{"compound": "amorphous SiO₂ surface with an OH density of 4.1 nm⁻²", "system": "reaction O-H* + Ru(dmbd)(CO)3 → O-Ru(CO)3(dmbd·H)* (Ru(dmbd)(CO)3 = tricarbonyl(2,3-dimethylbutadiene)ruthenium) at a full inhibitor layer of acetic acid (bound by AcOH + OH* → C2H3O2* + H2O; 3.4 per nm²), 1.45 nm² periodic slab model", "method": "r²SCAN+rVV10", "remark": "one patch of a glass that a learned potential made; the slab has a lower form", "dTS(H–C), reacting atoms [angstrom]": 1.45, "dTS(Ru–O), reacting atoms [angstrom]": 2.28, "dTS(O–H), reacting atoms [angstrom]": 1.24, "dTS(Ru–C), reacting atoms [angstrom]": 2.27}
{"compound": "amorphous Si3N4 with 4.3 NH2 and 4.3 NH per nm²", "system": "reaction N-H* + Ru(cymene)(chd) → N-Ru(cymene)(chd·H)* (Ru(cymene)(chd) = (1,3-cyclohexadiene)(p-cymene)ruthenium) at a full inhibitor layer of acetic acid (bound by AcOH + NH2* → C2H3O2* + NH3; 4.3 per nm²), less one molecule per cell,, 1.16 nm² cell", "method": "r²SCAN+rVV10", "remark": "a spectator ligand has slipped on or left its metal; an unconfirmed saddle; one patch of a glass that a learned potential made; the slab has a lower form", "dTS(H–C), reacting atoms [angstrom]": 2.66, "dTS(Ru–N), reacting atoms [angstrom]": 2.13, "dTS(N–H), reacting atoms [angstrom]": 1.37, "dTS(Ru–C), reacting atoms [angstrom]": 2.12}